First-principles data

When Y11Ni4In9 (No. 65) (structure optimized with r2SCAN, axes chosen so that b > a > c) is calculated with PBEsol, the areal ballistic conductance for transport normal to the (001) plane is 0.383 ×10¹⁵ S/m², the areal ballistic conductance for transport normal to the (100) plane is 0.193 ×10¹⁵ S/m², the areal ballistic conductance for transport normal to the (010) plane is 0.168 ×10¹⁵ S/m², the areal ballistic conductance for transport normal to the (110) plane is 0.188 ×10¹⁵ S/m², the areal ballistic conductance for transport normal to the (101) plane is 0.378 ×10¹⁵ S/m² and the areal ballistic conductance for transport normal to the (011) plane is 0.381 ×10¹⁵ S/m².

We ran PBEsol on Ba3Al2Sn2 (No. 71) (r2SCAN-relaxed structure, a < b < c) and found that its areal ballistic conductance for transport normal to the (111) plane is 0.203 ×10¹⁵ S/m².

We ran LAK on LaAlGe (No. 109) (DFT-r2SCAN optimised crystal structure) and found that its areal ballistic conductance for transport normal to the (001) plane is 0.0485 ×10¹⁵ S/m², its areal ballistic conductance for transport normal to the (100) plane is 0.0587 ×10¹⁵ S/m², its areal ballistic conductance for transport normal to the (110) plane is 0.0628 ×10¹⁵ S/m², its areal ballistic conductance for transport normal to the (101) plane is 0.0586 ×10¹⁵ S/m² and its areal ballistic conductance for transport normal to the (111) plane is 0.0627 ×10¹⁵ S/m².

When PbNb3S6 (No. 193) (DFT-r2SCAN optimised crystal structure) is calculated with PBEsol, the areal ballistic conductance for transport normal to the (0001) plane is 0.0540 ×10¹⁵ S/m², the areal ballistic conductance for transport normal to the (10-10) plane is 0.244 ×10¹⁵ S/m², the areal ballistic conductance for transport normal to the (11-20) plane is 0.245 ×10¹⁵ S/m² and the areal ballistic conductance for transport normal to the (10-11) plane is 0.232 ×10¹⁵ S/m².

When SrZnSb2 (No. 62) (r²SCAN geometry, b < c < a setting) is calculated with r2SCAN+SOC (remark: without dispersion, so weakly bound layers or chains may lie too far apart; its Fermi surface is small, so slight doping could change this greatly), the areal ballistic conductance for transport normal to the (111) plane is 0.0150 ×10¹⁵ S/m².

We ran r²SCAN on YNi4B (No. 191) (remark: not checked against measurements) and found that its areal ballistic conductance for transport normal to the (0001) plane is 0.628 ×10¹⁵ S/m², its areal ballistic conductance for transport normal to the (10-10) plane is 0.332 ×10¹⁵ S/m², its areal ballistic conductance for transport normal to the (11-20) plane is 0.335 ×10¹⁵ S/m², its areal ballistic conductance for transport normal to the (10-11) plane is 0.479 ×10¹⁵ S/m² and its orientation-averaged ballistic conductance per unit area is 0.472 ×10¹⁵ S/m².

We ran PBEsol on HfNi2Si2 (No. 139) (DFT-r2SCAN optimised crystal structure) and found that its areal ballistic conductance for transport normal to the (001) plane is 0.911 ×10¹⁵ S/m², its areal ballistic conductance for transport normal to the (100) plane is 0.701 ×10¹⁵ S/m², its areal ballistic conductance for transport normal to the (110) plane is 0.670 ×10¹⁵ S/m², its areal ballistic conductance for transport normal to the (101) plane is 0.746 ×10¹⁵ S/m² and its areal ballistic conductance for transport normal to the (111) plane is 0.681 ×10¹⁵ S/m².

When Li2Pd (P6/mmm) is calculated with r²SCAN (remark: not checked against measurements; the lattice has imaginary phonons at 295 K in one or more functionals), the areal ballistic conductance for transport normal to the (0001) plane is 0.829 ×10¹⁵ S/m², the areal ballistic conductance for transport normal to the (10-10) plane is 0.414 ×10¹⁵ S/m², the areal ballistic conductance for transport normal to the (11-20) plane is 0.400 ×10¹⁵ S/m², the areal ballistic conductance for transport normal to the (10-11) plane is 0.715 ×10¹⁵ S/m² and the orientation-averaged ballistic conductance per unit area is 0.588 ×10¹⁵ S/m².

When LuNiGe3 (No. 65) (structure optimized with r2SCAN, axes chosen so that b > a > c) is calculated with r²SCAN, the areal ballistic conductance for transport normal to the (111) plane is 0.411 ×10¹⁵ S/m².

When MgAgSb (F-43m) (r2SCAN structure) is calculated with PBEsol (remark: without dispersion, so weakly bound layers or chains may lie too far apart), the areal ballistic conductance for transport normal to the (001) plane is 0.200 ×10¹⁵ S/m², the areal ballistic conductance for transport normal to the (110) plane is 0.204 ×10¹⁵ S/m² and the areal ballistic conductance for transport normal to the (111) plane is 0.208 ×10¹⁵ S/m².

When hexagonal close-packed Ti (DFT-r2SCAN optimised crystal structure) is calculated with HSE06 (remark: the lattice has imaginary phonons at 295 K in one or more functionals), the areal ballistic conductance for transport normal to the (0001) plane is 0.590 ×10¹⁵ S/m², the areal ballistic conductance for transport normal to the (10-10) plane is 0.540 ×10¹⁵ S/m², the areal ballistic conductance for transport normal to the (11-20) plane is 0.548 ×10¹⁵ S/m² and the areal ballistic conductance for transport normal to the (10-11) plane is 0.556 ×10¹⁵ S/m².

We ran r²SCAN on NbIr (No. 123) (DFT-r2SCAN optimised crystal structure) (remark: the lattice has imaginary phonons at 295 K in one or more functionals) and found that its areal ballistic conductance for transport normal to the (001) plane is 1.12 ×10¹⁵ S/m², its areal ballistic conductance for transport normal to the (100) plane is 1.19 ×10¹⁵ S/m², its areal ballistic conductance for transport normal to the (110) plane is 1.32 ×10¹⁵ S/m², its areal ballistic conductance for transport normal to the (101) plane is 1.28 ×10¹⁵ S/m² and its areal ballistic conductance for transport normal to the (111) plane is 1.33 ×10¹⁵ S/m².

When Ta3Ga2 (P4/mbm) (r2SCAN structure) is calculated with HSE06, the areal ballistic conductance for transport normal to the (001) plane is 0.553 ×10¹⁵ S/m², the areal ballistic conductance for transport normal to the (100) plane is 0.323 ×10¹⁵ S/m², the areal ballistic conductance for transport normal to the (110) plane is 0.305 ×10¹⁵ S/m², the areal ballistic conductance for transport normal to the (101) plane is 0.503 ×10¹⁵ S/m² and the areal ballistic conductance for transport normal to the (111) plane is 0.468 ×10¹⁵ S/m².

We ran PBEsol on CoGa3 (No. 136) (DFT-r2SCAN optimised crystal structure) and found that its areal ballistic conductance for transport normal to the (001) plane is 0.238 ×10¹⁵ S/m², its areal ballistic conductance for transport normal to the (100) plane is 0.215 ×10¹⁵ S/m², its areal ballistic conductance for transport normal to the (110) plane is 0.201 ×10¹⁵ S/m², its areal ballistic conductance for transport normal to the (101) plane is 0.214 ×10¹⁵ S/m² and its areal ballistic conductance for transport normal to the (111) plane is 0.216 ×10¹⁵ S/m².

We ran PBEsol on MnP-type MoAs (No. 62) (r2SCAN cell and atomic positions, with c > a > b) and found that its areal ballistic conductance for transport normal to the (111) plane is 0.428 ×10¹⁵ S/m².

We ran r2SCAN+SOC on La2Ir7 (No. 166) (DFT-r2SCAN optimised crystal structure) and found that its areal ballistic conductance for transport normal to the (0001) plane is 0.281 ×10¹⁵ S/m², its areal ballistic conductance for transport normal to the (10-10) plane is 0.383 ×10¹⁵ S/m², its areal ballistic conductance for transport normal to the (11-20) plane is 0.386 ×10¹⁵ S/m² and its areal ballistic conductance for transport normal to the (10-11) plane is 0.382 ×10¹⁵ S/m².

When Ni2TiSn (Fm-3m) (r2SCAN structure) is calculated with HSE06 (remark: the lattice has imaginary phonons at 295 K in one or more functionals), the areal ballistic conductance for transport normal to the (001) plane is 0.501 ×10¹⁵ S/m², the areal ballistic conductance for transport normal to the (110) plane is 0.520 ×10¹⁵ S/m² and the areal ballistic conductance for transport normal to the (111) plane is 0.538 ×10¹⁵ S/m².

We ran LAK on Zr5AlPb3 (P63/mcm) (r2SCAN structure) and found that its areal ballistic conductance for transport normal to the (0001) plane is 0.461 ×10¹⁵ S/m², its areal ballistic conductance for transport normal to the (10-10) plane is 0.228 ×10¹⁵ S/m², its areal ballistic conductance for transport normal to the (11-20) plane is 0.229 ×10¹⁵ S/m² and its areal ballistic conductance for transport normal to the (10-11) plane is 0.400 ×10¹⁵ S/m².

We ran PBEsol on LuNiSn4 (No. 65) (at the r2SCAN equilibrium geometry, lattice constants ordered a < c < b) and found that its areal ballistic conductance for transport normal to the (001) plane is 0.428 ×10¹⁵ S/m², its areal ballistic conductance for transport normal to the (100) plane is 0.498 ×10¹⁵ S/m², its areal ballistic conductance for transport normal to the (010) plane is 0.202 ×10¹⁵ S/m², its areal ballistic conductance for transport normal to the (110) plane is 0.494 ×10¹⁵ S/m², its areal ballistic conductance for transport normal to the (101) plane is 0.456 ×10¹⁵ S/m² and its areal ballistic conductance for transport normal to the (011) plane is 0.425 ×10¹⁵ S/m².

We ran PBEsol on Hf5ZnSb3 (No. 193) (DFT-r2SCAN optimised crystal structure) and found that its areal ballistic conductance for transport normal to the (0001) plane is 0.318 ×10¹⁵ S/m², its areal ballistic conductance for transport normal to the (10-10) plane is 0.283 ×10¹⁵ S/m², its areal ballistic conductance for transport normal to the (11-20) plane is 0.283 ×10¹⁵ S/m² and its areal ballistic conductance for transport normal to the (10-11) plane is 0.322 ×10¹⁵ S/m².

We ran HSE06 on CaRh2B2 (Fddd) (r2SCAN structure, axes a < b < c) and found that its areal ballistic conductance for transport normal to the (001) plane is 0.0950 ×10¹⁵ S/m², its areal ballistic conductance for transport normal to the (100) plane is 0.164 ×10¹⁵ S/m², its areal ballistic conductance for transport normal to the (010) plane is 0.176 ×10¹⁵ S/m², its areal ballistic conductance for transport normal to the (110) plane is 0.170 ×10¹⁵ S/m², its areal ballistic conductance for transport normal to the (101) plane is 0.161 ×10¹⁵ S/m² and its areal ballistic conductance for transport normal to the (011) plane is 0.155 ×10¹⁵ S/m².

We ran r2SCAN+SOC on Ca2Ni3Ge2 (No. 51) (r²SCAN geometry, b < c < a setting) and found that its areal ballistic conductance for transport normal to the (111) plane is 0.437 ×10¹⁵ S/m².

When ZrPtSi (No. 62) (r2SCAN cell and atomic positions, with c > a > b) is calculated with LAK, the areal ballistic conductance for transport normal to the (111) plane is 0.0598 ×10¹⁵ S/m².

When Nb5Ga13 (No. 65) (structure optimized with r2SCAN, axes chosen so that b > a > c) is calculated with LAK, the areal ballistic conductance for transport normal to the (001) plane is 0.321 ×10¹⁵ S/m², the areal ballistic conductance for transport normal to the (100) plane is 0.280 ×10¹⁵ S/m², the areal ballistic conductance for transport normal to the (010) plane is 0.165 ×10¹⁵ S/m², the areal ballistic conductance for transport normal to the (110) plane is 0.280 ×10¹⁵ S/m², the areal ballistic conductance for transport normal to the (101) plane is 0.293 ×10¹⁵ S/m² and the areal ballistic conductance for transport normal to the (011) plane is 0.320 ×10¹⁵ S/m².

We ran PBEsol on NbNiAs2 (Pnma) (r2SCAN structure, axes b < a < c) and found that its areal ballistic conductance for transport normal to the (001) plane is 0.264 ×10¹⁵ S/m², its areal ballistic conductance for transport normal to the (100) plane is 0.318 ×10¹⁵ S/m², its areal ballistic conductance for transport normal to the (010) plane is 0.341 ×10¹⁵ S/m², its areal ballistic conductance for transport normal to the (110) plane is 0.333 ×10¹⁵ S/m², its areal ballistic conductance for transport normal to the (101) plane is 0.313 ×10¹⁵ S/m² and its areal ballistic conductance for transport normal to the (011) plane is 0.337 ×10¹⁵ S/m².

We ran r2SCAN+SOC on ZrAu3 (No. 59) (at the r2SCAN equilibrium geometry, lattice constants ordered a < c < b) and found that its areal ballistic conductance for transport normal to the (001) plane is 0.372 ×10¹⁵ S/m², its areal ballistic conductance for transport normal to the (100) plane is 0.424 ×10¹⁵ S/m², its areal ballistic conductance for transport normal to the (010) plane is 0.631 ×10¹⁵ S/m², its areal ballistic conductance for transport normal to the (110) plane is 0.503 ×10¹⁵ S/m², its areal ballistic conductance for transport normal to the (101) plane is 0.431 ×10¹⁵ S/m² and its areal ballistic conductance for transport normal to the (011) plane is 0.514 ×10¹⁵ S/m².

When W2B (No. 140) (DFT-r2SCAN optimised crystal structure) is calculated with PBEsol (remark: the lattice has imaginary phonons at 295 K in one or more functionals), the areal ballistic conductance for transport normal to the (001) plane is 1.03 ×10¹⁵ S/m², the areal ballistic conductance for transport normal to the (100) plane is 0.877 ×10¹⁵ S/m², the areal ballistic conductance for transport normal to the (110) plane is 0.904 ×10¹⁵ S/m², the areal ballistic conductance for transport normal to the (101) plane is 0.975 ×10¹⁵ S/m² and the areal ballistic conductance for transport normal to the (111) plane is 0.959 ×10¹⁵ S/m².

We ran HSE06 on ScRuGe (No. 189) (DFT-r2SCAN optimised crystal structure) and found that its areal ballistic conductance for transport normal to the (0001) plane is 0.416 ×10¹⁵ S/m², its areal ballistic conductance for transport normal to the (10-10) plane is 0.0430 ×10¹⁵ S/m², its areal ballistic conductance for transport normal to the (11-20) plane is 0.0438 ×10¹⁵ S/m² and its areal ballistic conductance for transport normal to the (10-11) plane is 0.361 ×10¹⁵ S/m².

We ran r2SCAN+SOC on Cu2GeS3 (No. 44) (at the r2SCAN equilibrium geometry, lattice constants ordered a < c < b) (remark: its Fermi surface is small, so slight doping could change this greatly; it has a gap, or nearly one, in some functional, so may be no metal) and found that its areal ballistic conductance for transport normal to the (001) plane is 0.00858 ×10¹⁵ S/m², its areal ballistic conductance for transport normal to the (100) plane is 0.0169 ×10¹⁵ S/m², its areal ballistic conductance for transport normal to the (010) plane is 0.00590 ×10¹⁵ S/m², its areal ballistic conductance for transport normal to the (110) plane is 0.0162 ×10¹⁵ S/m², its areal ballistic conductance for transport normal to the (101) plane is 0.0148 ×10¹⁵ S/m² and its areal ballistic conductance for transport normal to the (011) plane is 0.00838 ×10¹⁵ S/m².

We ran RPBE on Ni2In3 (No. 164) (remark: not checked against measurements) and found that its areal ballistic conductance for transport normal to the (0001) plane is 0.410 ×10¹⁵ S/m², its areal ballistic conductance for transport normal to the (10-10) plane is 0.531 ×10¹⁵ S/m², its areal ballistic conductance for transport normal to the (11-20) plane is 0.518 ×10¹⁵ S/m², its areal ballistic conductance for transport normal to the (10-11) plane is 0.508 ×10¹⁵ S/m² and its orientation-averaged ballistic conductance per unit area is 0.497 ×10¹⁵ S/m².

When LuRu3B2 (No. 191) (DFT-r2SCAN optimised crystal structure) is calculated with PBEsol, the areal ballistic conductance for transport normal to the (0001) plane is 0.767 ×10¹⁵ S/m², the areal ballistic conductance for transport normal to the (10-10) plane is 0.571 ×10¹⁵ S/m², the areal ballistic conductance for transport normal to the (11-20) plane is 0.569 ×10¹⁵ S/m² and the areal ballistic conductance for transport normal to the (10-11) plane is 0.734 ×10¹⁵ S/m².

When rock salt SnP (No. 225) (DFT-r2SCAN optimised crystal structure) is calculated with HSE06, the areal ballistic conductance for transport normal to the (001) plane is 0.729 ×10¹⁵ S/m², the areal ballistic conductance for transport normal to the (110) plane is 0.831 ×10¹⁵ S/m² and the areal ballistic conductance for transport normal to the (111) plane is 0.873 ×10¹⁵ S/m².